Simulation summary

crystal, space group, system, method, remark, result
Cd5HgTe6 (cadmium mercury telluride), No. 146, "neutral Te vacancy (V_Te) (site 3 of 4), 24-atom cell, from the pure elements", SCAN+rVV10, doubtful: it includes the strain energy of another functional's geometry, E_form 2.19 eV
SrOs2O6 (strontium osmium oxide), No. 162, -, r²SCAN, -, cell volume per atom 14.0 Å³ per atom
Na2CrO4, I-42m, "neutral Cr vacancy, 28-atom cell", GW (G₀W₀@r²SCAN), -, computed largest E_g near the Fermi energy 5.528 eV; computed E_gap (HOMO-LUMO) 5.528 eV
MgPb7SeS7, No. 8, -, r²SCAN, -, cell volume per atom 26.0 Å³ per atom